Calculated properties

Calculations on an O vacancy with added NH near the interface of nitrided SiO2 on the polar faces of 4H-SiC (0.9 Å into the amorphous SiO2 from interface 1, the Si face, (0001), of 4H-SiC against nitrided SiO2) with HISS (remark: one site in one model; a metastable level in HSE06; the passivant doesn't stay bonded at the defect; the same calculation in HSE06 missed its lab check) yield a transition level above valence band of 4H-SiC (-1/-2) of 3.05 eV.